Computed values

## BaPdO3 (P63/mmc)
PET-OMat-S (machine-learned potential) results
lowest zone-centre optic mode frequency (negative when imaginary): -57.03 cm-1